First-principles data

Calculations on francium magnesium fluoride (Fr2MgF4) (space group I4/mmm, No. 139) with PET-MAD-S 1.6 (machine-learned potential) yield a V/N of 20.6 Å³ per atom. Calculations on a substitutional Ca impurity at the Sr site (CaSr) in cubic perovskite SrSiO3 (1/8 substitution) with HSE06 yield a substitutional energy of -0.39 eV. With LDA, we obtain for ZrGeO4(0 1 0) surface (space group P2_1/c, No. 14) (9.3 Å thin film) a CBM depth below vacuum of 5.17 eV. Calculations on the (1 1 0) surface plane of Mg-Hf-Zr-Zn compound MgHfZrZn (space group P4mm, No. 99) (4.4 Å thin film) with r²SCAN yield a D(E) averaged from about 0.2 eV below to about 0.2 eV above EF of 1.161 states/eV per atom. With r²SCAN-L, we obtain for Zn substituting for Si in TaNiSi (space group R-3m) (1 in 8) a D(E) averaged from about 0.4 eV below to about 0.4 eV above EF of 0.575 states/eV per atom. Calculations on neutral In on the Ag site (InAg) (site 2 of 5) in Ag-In-Sn compound Ag14InSn (space group P4/mmm, No. 123) (cell size N_atoms = 32) with r²SCAN yield an average displacement of first-nearest-neighbor atoms away from the defect site of 0.024 Å and a maximum host-atom displacement of 0.033 Å. With HSE06, we obtain for a substitutional Zn impurity at the Ni site (Zn_Ni) (next to 8 Ni and 4 V) in V-Ni compound V4Ni5 (space group I4/mmm, No. 139) (1/15 substitution) a substitutional energy of -0.11 eV. Calculations on Sr2CaBN3(1 1 0) surface (space group P4/mmm, No. 123) (13.0 Å thin film) with r²SCAN+SOC yield an ionization potential of 2.61 eV. With r²SCAN, we obtain for neutral Au on the Pd site (AuPd) in Pd-Au-Zn compound Pd2AuZn3 (space group P4/mmm, No. 123) (24-atom supercell, referenced to the pure elements) a ΔEf of 0.76 eV. With MACE-MPA-0 (machine-learned potential), we obtain for NbAu5 (space group P2/m) (remark: doubtful: it relaxed to a cell whose proportions differ from the given one's by over 8%) a GH of 29.13 GPa, an isotropic Young's modulus in the Voigt–Reuss–Hill (VRH) scheme of 81.86 GPa, a polycrystalline Poisson's ratio ν (Hill average) of 0.405, a longitudinal sound speed in the polycrystalline material of 3.330 km s⁻¹, a transverse sound velocity vt of the polycrystalline aggregate of 1.330 km s⁻¹ and a Debye characteristic temperature from elastic data of 170.8 K. Calculations on Ta2W3S8Se2 (space group Cm, No. 8) with BEEF-vdW (remark: doubtful: it includes the strain energy of another functional's geometry) yield a ΔHf of -0.86 eV per atom. With EV93, we obtain for the (1 1 0) surface plane of La-Zn compound La8Zn (space group I4/mmm, No. 139) (22.6 Å thin film) a D(E) averaged from about 0.2 eV below to about 0.2 eV above EF of 1.427 states/eV per atom. Calculations on the Ca-Au-Bi compound Ca8AuBi5 (space group I-4, No. 82) with PBEsol yield a GH of 18.45 GPa, an isotropic Young's modulus in the Voigt–Reuss–Hill (VRH) scheme of 47.48 GPa, an elastic stiffness c11 of 75.29 GPa and an elastic stiffness c12 of 17.55 GPa. With LDA, we obtain for the (1 0 0) surface plane of Y-Ni-Al compound YNi2Al2 (space group I4/mmm, No. 139) (7.9 Å thin film) (remark: doubtful) a D(E) averaged from about 0.2 eV below to about 0.2 eV above EF of 0.688 states/eV per atom. With HSE06, we obtain for Co substituting for Mn (15-fold site) in Mn5Si3 (space group P63/mcm) (1 in 20) (remark: doubtful) a substitutional energy of -26.42 eV. With LDA, we obtain for the (0 1 0) surface plane of cadmium mercury telluride (Cd2HgTe3) (space group Imm2, No. 44) (20.7 Å thin film) a CBM depth below vacuum of 4.59 eV. Calculations on Mo substituting for W in WPd2 (space group I4/mmm) (20% Mo) with r²SCAN yield a D(E) averaged from about 0.4 eV below to about 0.4 eV above EF of 0.689 states/eV per atom. With optB88-vdW, we obtain for the (1 1 0) surface plane of vanadium niobium tantalum carbide (V2NbTa2C5) (space group I4/mmm, No. 139) (4.3 Å thin film) (remark: doubtful: it includes the strain energy of another functional's geometry) a surface energy γ of 1.81 J/m². With LDA, we obtain for a substitutional Pb impurity at the Ag site (PbAg) in Ag-Ga-Al compound Ag2GaAl4 (space group R-3m, No. 166) (1/8 substitution) a D(E) averaged from about 0.4 eV below to about 0.4 eV above EF of 0.329 states/eV per atom. Calculations on ZrPtPdIn (space group F-43m) with PET-OMAD-S (machine-learned potential) yield a B0 of 157 GPa. Calculations on lanthanum chromium nickel oxide (La2CrNiO6) (space group R-3, No. 148) with r²SCAN yield a total magnetic moment per atom of 0.40 μB per atom. Calculations on a substitutional Co impurity at the Mo site (CoMo) in 2H-MoS2 (space group P6_3/mmc, No. 194) (1/8 substitution) with PBEsol+SOC (remark: doubtful: the moment doesn't fit the electron count, so bands are partly filled on this k-mesh) yield a total magnetization of the cell of 2.052 μB, a maximum local spin moment of 1.309 μB and a max. abs. orbital moment on a single atom of 0.070 μB. With PBEsol, we obtain for Cs2Cd2SPo2 (space group C2/m, No. 12) a ΔHf of -0.72 eV per atom. Calculations on Ca3Ta3WN7Cl (space group R3m, No. 160) (two widely spaced dopants) with optB86b-vdW yield a D(E) averaged from about 0.4 eV below to about 0.4 eV above EF of 0.296 states/eV per atom. With PBEsol, we obtain for the (10-10) surface plane of Mg-Y-In compound Mg2Y3In (space group P-3m1, No. 164) (9.1 Å thin film) a D(E) averaged from about 0.2 eV below to about 0.2 eV above EF of 1.201 states/eV per atom. Calculations on a substitutional Nb impurity at the Ta site (NbTa) in tantalum ruthenium arsenide (Ta2Ru5As) (space group Pbam, No. 55) (1/8 substitution) with HLE17 yield a D(E) averaged from about 0.4 eV below to about 0.4 eV above EF of 0.532 states/eV per atom. With MACE-MPA-0 (machine-learned potential), we obtain for a substitutional Ge impurity at the Al site (GeAl) in magnesium indium aluminum selenide (MgInAlSe4) (space group I-4, No. 82) (1/8 substitution) a substitutional energy of 1.88 eV. Calculations on a neutral Ga-site vacancy (VGa) (site 3 of 6) in indium gallium antimonide (InGa6Sb7) (space group P1, No. 1) (28-atom supercell, referenced to the pure elements) with PBEsol (remark: doubtful) yield a ΔEf of 1.92 eV. Calculations on neutral Al on the Sn site (AlSn) in Y-Al-Sn compound YAlSn2 (space group P4/mmm, No. 123) (cell size N_atoms = 32) with AM05 yield a D(E) averaged from about 0.4 eV below to about 0.4 eV above EF of 0.478 states/eV per atom. Calculations on Ga2S2Te (space group I4_1md, No. 109) with GW (G0W0@r²SCAN) yield a theoretical bandgap energy of 3.59 eV. With TASK, we obtain for the (11-20) surface of MgAlB4 (space group P6/mmm) (6.1 Å film) a D(E) averaged from about 0.2 eV below to about 0.2 eV above EF of 0.273 states/eV per atom. With HSE06, we obtain for Sn substituting for Al in AuAl (space group P-6m2) (1 in 12) a D(E) averaged from about 0.4 eV below to about 0.4 eV above EF of 0.236 states/eV per atom.